Formula	Space group	Functional	Result
K2MgPt2O6	C2/m	r2SCAN with spin–orbit coupling	bandgap (r2SCAN, SOC included) 2.32 eV
Hg2Ta2F11	C2/c	DFT-r2SCAN	average electron effective mass 0.30 m_e